Computed values

compound	space group	system	theory	calculated energy gap [eV]	experiment
Ba2ScNbO6	P4/mmm	+3% uniaxial strain along [110]	HSE	1.65	-
copper indium telluride	C2/m, no. 12	ε_biax = -0.5% in the (100) plane	PBE+D4	0.00	unstrained CuInTe2 (I-42d): band gap = 0.96 eV (approximate)